Computed values

DFT-r2SCAN gives monoclinic La8Zn2Al (space group C2/m) a field gradient Vzz (Zn) of -2.70 ×10²¹ V/m², a field gradient's asymmetry (Zn) of 0.23, a quadrupole coupling size (Zn) of 7.95 MHz, a highest NQR line (Zn) of 2.36 MHz, a field gradient Vzz (Al) of -1.45 ×10²¹ V/m² and a field gradient's asymmetry (Al) of 0.58.

DFT-r2SCAN predicts that hexagonal Mn2GaN (space group P6_3/mmc) has an electrons per atom (filled shells, Mn 3d) of 5.5, a band centre from the Fermi level (filled shells, Mn 3d) of -3.23 eV, an electrons per atom (filled shells, Ga 4s) of 1.2, a band centre from the Fermi level (filled shells, Ga 4s) of -6.77 eV, an electrons per atom (filled shells, Ga 4p) of 2.4 and a band centre from the Fermi level (filled shells, Ga 4p) of -3.90 eV.

DFT-r2SCAN predicts that monoclinic Sr3In2(PO4)4 (space group P2_1/c) has an elastic constant (C11) of 53.1 GPa, an elastic constant (C12) of 14.7 GPa, an elastic constant (C13) of 44.8 GPa, an elastic constant (C22) of 81.2 GPa, an elastic constant (C23) of 29.7 GPa and an elastic constant (C33) of 164 GPa.

r²SCAN+rVV10 predicts that hexagonal Ba3SnN (space group P6_3/mmc) has an electrons per atom (filled shells, N 2p) of 4.7 and a band centre from the Fermi level (filled shells, N 2p) of -1.34 eV.

DFT-r2SCAN predicts that rhombohedral Ba4IrO6 (space group R-3c) has a bulk over shear modulus of 2.31, a longitudinal sound speed of 4.37 km/s, a transverse sound speed of 2.29 km/s, a mean sound speed of 2.56 km/s, a Debye temperature of 294 K and a minimum lattice thermal conductivity of 0.74 W/(m K).

DFT-r2SCAN predicts that tetragonal RhPd4Cu5 (space group P4/mmm) has a formation energy of -0.1 eV per atom.

DFT-HSE06 predicts that rhombohedral KAgB2Br8 (space group R-3) has a calculated least direct gap of 4.89 eV and a calculated band gap with spin-orbit coupling of 4.69 eV.

r²SCAN+rVV10 gives triclinic C14H18ClNO2 (space group P-1) an electron mass (at 2° from a) of 1.2 m_e and an electron mass (at 10° from b) of 5.8 m_e.

r²SCAN+rVV10 gives orthorhombic CsTiS2 (space group Ama2) an energy above hull of 87 meV/atom, a cohesive energy of 4.54 eV/atom and a density of 2.93 g/cm³.

DFT-r2SCAN gives Ba3Ag2Sn4 (space group C2/m) a states at the Fermi level of 0.60 per eV per atom.

DFT-r2SCAN predicts that monoclinic Au3Sn4 (space group C2/m) has a nearest neighbours (Au–Sn) of 2.77 Å and a nearest neighbours (Au–Au) of 2.82 Å.

DFT-r2SCAN gives Lu7Pd2Te2 (space group Imm2) a resistivity times mean free path along worst axis of 144 ×10⁻¹⁶ Ω m².

r²SCAN+U predicts that monoclinic TlNpPuO6 (space group C2/m) has a volume of 19 Å³ per atom.

DFT-r2SCAN predicts that CaLa2YRh (space group P4/mmm) has a mean Bader charge (Ca) of 0.90 e, a mean Bader charge (La) of 0.62 e, a mean Bader charge (Y) of 0.49 e and a mean Bader charge (Rh) of -2.54 e.

DFT-r2SCAN predicts that monoclinic BaEr2Si3O10 (space group P2_1/m) (remark: 4f levels left out) has a calculated band gap of 5.6 eV.

r²SCAN+rVV10 shifted to the HSE06 gap gives rhombohedral ordered Ba0.5Sr0.5Br2 (space group R-3m) a refractive index at long wavelengths of 1.79, an electronic permittivity of 3.20, a refractive index at 589 nm of 1.82, a birefringence at long wavelengths of 0.001, a birefringence at 589 nm of 0.001 and a Abbe number of 36.